Calculated properties

the reaction RhCl(PF3)2* → RhCl(PF3)* + PF3* on Rh(111) precovered with 12.7 H per nm², 1.57 nm² cell / RPBE//rev-vdW-DF2 (remark: the barrier may be too high, as the path starts above the reactants' lowest state) / intrinsic activation energy of the surface step, from the adsorbed reactant 0.87 eV / E_TS − E(gas-phase reactant) -0.30 eV / E_TS(covered) − E_TS(clean), both relative to the gas phase 1.10 eV
gaseous SiH3(NsBu2), name: (di-sec-butylamino)silane (DSBAS) / binary-encounter-Bethe (BEB) theory on G0W0 levels//ωB97X-D3(BJ) (remark: not checked against measurements) / total electron-impact ionization cross section Q_ion(70 eV) 30.2 Å² / total electron-impact ionization cross section Q_ion(100 eV) 29.1 Å² / total electron-impact ionization cross section Q_ion(200 eV) 22.8 Å² / total electron-impact ionization cross section Q_ion(500 eV) 13.2 Å² / total electron-impact ionization cross section Q_ion(1000 eV) 7.93 Å²
Pd2Si (No. 189), Fe2P-type phase, under pure shear stress on (01-10) along [0001] / r2SCAN meta-GGA (remark: past the first instability in r2SCAN) / separation of the neighboring palladium atoms pulled apart most when sheared to 10.5% strain 2.990 angstrom / separation of the neighboring palladium atoms pulled apart most when sheared to 14% strain 3.074 angstrom / separation of the neighboring palladium atoms pulled apart most when sheared to 15.8% strain 3.147 angstrom / separation of the neighboring palladium atoms pulled apart most when sheared to 16.7% strain 3.195 angstrom / separation of the neighboring palladium atoms pulled apart most when sheared to 17.5% strain 3.242 angstrom / separation of the neighboring palladium atoms pulled apart most when sheared to 17.9% strain 3.374 angstrom
wet-chemical oxidation of the Ge-Ge bond in a GeH2(GeH3)-GeH3 cluster representing germanium by aqueous HO2⁻, one-step oxidation pathway at c_etchant = 1 M, model with 4 additional explicit H₂O / ωB97M-V/SMD//B3LYP-D4 (remark: this method missed its lab check; probably too high, as this functional overestimates saddles with a long O-O bond) / electronic energy of the transition state relative to the separated reactants (2 Ge-O bonds form, Ge-Ge breaks, O-O breaks and H transfer) 74.8 kJ/mol
wurtzite GaN (P63mc), interstitial Rh, charge +1, spin 1, about C3v symmetry, nucleus: N with 4 Ga at 1.94 to 1.95 Å, 5.52 Å from the atom with the most spin, mean of 3 alike / DD-PBE0 on HSE06 geometries / a_iso(¹⁴N) 1.27 MHz / nitrogen-14 anisotropic hyperfine parameter (A∥ − a)/2 0.20 MHz / ¹⁴N NQCC 0.05 MHz / atomic spin population (Voronoi partitioning) 0.007 electrons
amorphous InGaZnO_x (In/Ga/Zn molar ratio 1/4/1), O atom (bonded to 3 Ga and 1 Zn; 3.29 Å from the defect) at interstitial H (charge +1; as a hydroxyl; nearest metals Zn at 2.5 Å, Ga at 2.6 Å, In at 2.6 Å, Ga at 2.8 Å and Ga at 2.8 Å) / r2SCAN meta-GGA (remark: such values missed their lab check; a learned potential made the glass; includes a lasting rearrangement of the glass) / ¹⁷O quadrupole coupling constant (C_Q) 3.75 MHz / η_Q 0.73
V_O+H complex in a-GaSnO with Ga:Sn = 1:1, Fermi energy set to the CBM, with respect to ½O2 and ½H2 / HISS (remark: a learned potential made the glass; not checked against measurements) / root-mean-square deviation of the formation energy from its site average, charge +1 0.31 eV
the reaction Al(CH3)2F* → Al(CH3)F* + CH3* on Pt(111) / r2SCAN+rVV10//rev-vdW-DF2 (remark: the same calculation in rev-vdW-DF2 missed its lab check; a bond is so stretched that an adsorbate may be little more than its pieces; further bonds break past the saddle) / intrinsic activation energy of the surface step, from the adsorbed reactant 0.09 eV
GaP, germanium interstitial defect, lowest-energy structure on the migration pathway / r2SCAN meta-GGA (remark: a rival form or path lies close; not checked against measurements) / relaxation volume in charge state 0 26.6 Å^3
gas-phase H2S oxidative addition at the iridium center of [Ir(acac)(CO)] affording [IrH(acac)(SH)(CO)], acac: acetylacetonate / PW6B95-D3(BJ)//ωB97X-D3(BJ) (remark: the same calculation in ωB97M-V missed its lab check on transition metals' reaction enthalpies) / molar reaction enthalpy Δ_rH at T = 298 K -194.7 kJ mol⁻¹
amorphous Ga-Zn oxide (Ga:Zn = 2:1), Ga atom (bonded to 4 O; 3.29 Å from the defect) at an O vacancy with one H 2.6 Å away (charge -1; as H on metal; the missing O was bonded to 3 Ga; the metals nearest to the vacant site are Ga at 1.4 Å, Ga at 1.6 Å, Ga at 2.2 Å, Ga at 3.4 Å and Zn at 3.4 Å) / r2SCAN meta-GGA (remark: such values missed their lab check; a learned potential made the glass; metals trap two of the electrons) / ⁷¹Ga quadrupole coupling C_Q (eQV_zz/h) -12.4 MHz / η_Q 0.80
2H-decorated Si vacancy near the Si2N2O/Si(001) interface, at a depth of 3.5 Å in the Si from interface 1 / TASK (remark: one site in one model; one charge is only metastable; the same calculation in HSE06 missed its lab check) / Fermi energy relative to the Si VBM at which charge states -1 and -2 are equally stable 1.25 eV
surface reaction ZrHI3* + H* → ZrI3* + H2* on D0₂₃-structured ZrAl3(110) terminated by Al / harmonic transition-state theory on RPBE//rev-vdW-DF2 (remark: the saddle is only one stage's, and another may be higher; a lower path, on which other bonds change too, may exist; DFT didn't follow the whole path) / log10 of the forward rate constant in s⁻¹ at 200 °C, per site at unit coverages 3.9 / log10 of the forward rate constant in s⁻¹ at 300 °C, per site at unit coverages 5.8 / log10 of the forward rate constant in s⁻¹ at 400 °C, per site at unit coverages 7.2 / log10 of the reverse rate coefficient in s⁻¹ per surface site at 300 °C, for unit coverages of the reacting species 8.6
the gas-phase protolysis Hf(OH)3F + H2O → Hf(OH)4 + HF / PW6B95-D3(BJ)//ωB97X-D3(BJ) (remark: the same calculation in ωB97M-V missed its lab check on transition metals' reaction enthalpies) / molar reaction enthalpy Δ_rH at T = 298 K 55.2 kJ mol⁻¹
hexagonal La2O3 (No. 164), germanium–nitrogen complex (Ge_La–N_O), ground-state configuration in each charge state / HSE06 hybrid DFT (remark: not checked against measurements) / shift of the defect formation energy on -1.5% hydrostatic volume change, q = +2, Fermi level pinned at the valence band maximum 8 meV / shift of the defect formation energy on +1.5% hydrostatic volume change, q = +2, Fermi level pinned at the valence band maximum -24 meV / E_form(ε_biax = -2%) − E_form(ε_biax = 0), (001) plane, q = +2, E_F = E_V -232 meV / E_form(ε_biax = +2%) − E_form(ε_biax = 0), (001) plane, q = +2, E_F = E_V 276 meV / strain-induced shift in formation energy for the lowest-energy defect orientation, uniaxial stress along [100], -1% strain, q = +2, E_F = E_VBM -16 meV / strain-induced shift in formation energy for the lowest-energy defect orientation, uniaxial stress along [100], +1% strain, q = +2, E_F = E_VBM -46 meV
reaction MoO2F2(g) + 1/3 CH3CH(CH3)OH(g) → Mo(s) + CO2(g) + 1/3 H2O(g) + 2 HF(g) / CCSD(T) with measured sublimation enthalpies / change in enthalpy on reaction, ΔH, at 298 K 0.23 eV